Q: What does r2SCAN give for Mg2SeTe (space group R-3m)?
A: The formation energy from the elements is -1.2 eV per atom.

Q: What does B3LYP give for Si3GeSn2 (space group I-4m2)?
A: The computed energy gap is 1.3 eV.